{"compound": "W2Mo", "space_group": "I4/mmm", "method": "GGA-PBEsol", "cell length a [Å]": 3.145, "unit cell dimension c [Å]": 9.438, "crystal density [g cm⁻³]": 16.50, "mean nearest-neighbor separation [Å]": 2.723, "separation of the closest pair of atoms [Å]": 2.723}
{"compound": "Zr₂CoNiSi₄", "space_group": "Pm", "system": "zirconium-site hafnium (next to 2 Ni, 7 Si and 4 Zr), 25% Hf doping", "method": "GGA-PBEsol", "cell length a [Å]": 5.195, "lattice parameter b [Å]": 3.682, "unit cell dimension c [Å]": 6.096, "average distance from the dopant site to its 13 nearest neighbors [Å]": 2.979, "relative change in mean atomic volume [%]": -0.305}
{"compound": "α-silver aluminate", "system": "aluminum-site magnesium, sublattice concentration 1/7", "method": "B3LYP", "remark": "doubtful", "total spin magnetic moment of the cell [μ_B]": 0.250, "highest spin moment of any atom [μ_B]": 0.028}
{"compound": "(010)-oriented VCoSi surface", "space_group": "Pnma", "system": "t_film = 3.5 Å", "method": "r²SCAN", "remark": "doubtful: it includes the strain energy of another functional's geometry", "surface energy σ [J m⁻²]": 2.70}